manganese platinum selenide MnPt$_2$Se$_6$ (C2/m, #12) by r2SCAN+rVV10 -> mean spacing of the layers 5.855 Å
PbBrI (Pnma, #62) by PBEsol -> volume 32.8 Å³ per atom
A15 V$_3$Ge by LDA -> density of states within about 0.4 eV of the Fermi level 1.323 states/eV per atom
V-Pt compound V$_2$Pt$_3$ (I4/mmm, #139), Ir$_\text{Pt}$ (next to 8 Pt and 4 V), 1/15 substitution by r2SCAN -> lattice constant a 2.711 Å, lattice constant c 19.36 Å, mean distance from the doped site to its 12 nearest neighbours 2.738 Å, change in volume per atom -0.234 %
In$_3$GaAs$_2$Sb$_2$ (Amm2, #38), Cd$_\text{In}$ (site 2 of 2), 1/12 substitution by PET-OMAD-S (machine-learned potential) -> substitution energy 0.49 eV
Ta$_5$CN$_4$ (P-6m2, #187), F$_\text{N}$ (site 2 of 2), 1/16 substitution by rev-vdW-DF2 -> density of states within about 0.4 eV of the Fermi level 0.239 states/eV per atom
YMnSiN (P4/nmm), (100) surface, 7.2 Å film by r2SCAN -> net moment 0.49 μB per atom
CrGa2S4 (P-3m1), sheet, 1 layer by r2SCAN+rVV10 (remark: doubtful) -> orbital moment of the most magnetic element -0.019 μB
thallium niobium sulfide Tl$_3$NbS$_4$ (I-43m, #217), Hg$_\text{Tl}$, 8.33% Hg substitution by HISS -> calculated widest gap near the Fermi level 1.121 eV, calculated gap between filled and empty levels 0.980 eV, net spin moment of the cell 1 μB, largest spin moment on one atom 0.375 μB [experiment: undoped Tl3NbS4 (I-43m): band gap 2.58 eV]
Ir-Ni compound IrNi$_3$ (P4/mmm, #123) by r2SCAN -> net moment 0.74 μB per atom
Ti5Zn2Al (I4/mmm), (100) surface, 4.0 Å film by HSE06 -> calculated band gap 0.00 eV
Ti2Te3 (R-3), neutral Te-on-Ti antisite (7-fold site), 30-atom cell, Te-rich by r2SCAN+SOC (remark: doubtful: it includes the strain energy of another functional's geometry) -> defect formation energy 2.17 eV
Ba2MgS2I2 (I4/mmm), (100) surface, 7.4 Å film by HSE06 -> electron affinity 2.15 eV
W-Pd-Au compound WPd$_4$Au (Pmmm, #47) by PBEsol (remark: without LO-TO splitting) -> top optical phonon 234 cm⁻¹
Mg-Mn-Rh compound MgMn$_2$Rh$_3$ (P4/mmm, #123), (101) facet, 11.4-Å-thick slab by PBEsol -> surface energy 2.26 J/m²
VPd3 (Pm-3m), Mo substituting for V, 25% Mo by LDA (remark: doubtful: the average over energy may be far from the value at the Fermi level itself, and can even change the other way) -> density of states within about 0.4 eV of the Fermi level 0.997 states/eV per atom, spin polarisation near the Fermi level 65.85 %
AmI2 (P21/c), (001) surface, 15.2 Å film by HISS -> largest spin moment on one atom 6.750 μB
Sr-Au-Ag compound SrAuAg (P-6m2, #187) by LDA (remark: without LO-TO splitting) -> top optical phonon 154 cm⁻¹
cadmium tin chloride CdSnCl$_6$ (R-3, #148), (10-10) facet, 9.0-Å-thick slab by HSE06 -> mean distance to the nearest neighbour 2.410 Å, distance between the film's outermost nuclei 10.65 Å, shortest distance between two atoms 2.277 Å
Sr-Li-In compound Sr$_3$LiIn$_2$ (P2/m, #10) by HSE03 -> calculated band gap 0.00 eV
In$_3$GaP$_2$Sb$_2$ (R3m, #160), In$_\text{Ga}^{0}$, 32-atom supercell, referenced to the pure elements by MACE-MPA-0 (machine-learned potential) -> defect formation energy 0.33 eV
CsRbAg$_2$HfSe$_4$ (P2, #3), Hf$_\text{Ag}^{0}$ (site 2 of 2), simulation box of 36 atoms by PBEsol (remark: doubtful: the moment doesn't fit the electron count, so bands are partly filled on this k-mesh) -> net spin moment of the cell 0.807 μB, largest spin moment on one atom 0.172 μB
Nb-Ru-Fe compound NbRu$_2$Fe (P4/mmm, #123), (110) facet, 11.0-Å-thick slab by HSE06 -> net moment 1.12 μB per atom
SrCu2As2 (P4/nmm), (100) surface, 4.2 Å film by r2SCAN+SOC -> work function 3.86 eV